Computed values

Formula, Space group, Case, Method, E_vac − E_VBM [eV]
ordered In0.5Ga0.5S(010) slab, P21/m, d_slab = 9.2 Å, HSE06, 5.15